Simulation summary

DFT-r2SCAN predicts that As3La2NiPt4 (space group P-4m2, #115) has a formation enthalpy of -0.93 eV per atom. r2SCAN+rVV10 gives AlAs2LiRb2 (space group Ibam, #72) a formation enthalpy of -0.78 eV per atom. DFT-r2SCAN predicts that CoLa4Pt3 (space group Pmm2, #25) has a formation enthalpy of -0.91 eV per atom. DFT-r2SCAN gives Co4ScZr3 (space group Pmmm, #47) a formation enthalpy of -0.33 eV per atom.